Simulation summary

| Compound | Case | Functional | Length of the new Si-Si bond in the product [Å] | Length of the new Cl-Si bond in the product [Å] |
|---|---|---|---|---|
| bare Si(100)-p(2×2) with buckled dimers | reaction SiH2Cl2 → SiH2Cl* + Cl* (dissociative adsorption), 1.18 nm² cell | r²SCAN+rVV10 | 2.33 | 2.08 |